Computed values

formula	symmetry	system	method	remark	largest spin moment on one atom [μB]
Rb2NaErF6	Fm-3m	-	r2SCAN meta-GGA	-	2.874
ordered In0.125Al0.875P0.625As0.375	Cm	neutral aluminum-site vacancy (V_Al) (site 7 of 7), cell size N_atoms = 32	DFT-LDA	doubtful: the cell, or its vacuum, may be too small for this result	0.349